DFT results

Crystal & Symmetry & Case & Functional & Remark & Result \\
\hline
CsCuS4 & P212121 & - & DD-RSH-CAM with spin-orbit coupling & - & calculated DD-RSH-CAM minimum direct gap minus fundamental gap 0.04 eV \\
NbTa2 & #69 & - & DFT (r2SCAN) & - & density ρ 13.95 g/cm3; E_hull (compound itself excluded from the hull) 8 meV/atom; cohesive energy E_c 7.45 eV/atom; Fermi-level density of states 1.29 per eV per atom \\
Ni2In-type GaNiMn & - & - & DFT (r2SCAN) & - & elastic shear modulus 67 GPa; Young's modulus 174 GPa \\
Al3AgAs2Se2 (001) surface & #115 & - & the study of adsorption in HSE06+D4 (starting from r2SCAN's structures) & - & energy change on hydrogen adsorption using the HSE06 hybrid functional with Grimme's D4 dispersion 1.61 eV \\
SnSe2 (100) surface & #14 & - & r2SCAN+rVV10 & - & γ_surf 0.13 J/m^2 \\
AuBi3Se2 (010) surface & #65 & - & r2SCAN+rVV10 & - & γ_surf 0.23 J/m^2 \\
Ga2BaAs2 (121) surface & #14 & - & DFT (r2SCAN) & on (121), C next to Ga, H to As and Ga & activation barrier E_a for CH4(ads) dissociation calculated with the r2SCAN functional 1.72 eV; r2SCAN CH4(g) dissociative chemisorption barrier 1.562 eV; E_TS for CH4 dissociation in r2SCAN 1.56 eV \\
CuNbO3F & P-1 & (110) surface & r2SCAN+U & - & γ_surf 0.53 J/m^2 \\